SiC [P6$_{3}$mc, No. 186], substitutional C on the Si site at the (4,1) stacking fault on the (0001) plane, 4H polytype, Zhdanov numbers counted towards the Si face, charge 0 by HSE06 on r2SCAN geometries (VASP) (remark: not checked against measurements) → ΔE$_{seg}$ = E(site nearest fault plane) − E(bulk cubic site) 0.018 eV, energy of segregation from the cubic site of the bulk crystal to the preferred site close to the fault (negative when bound) -0.012 eV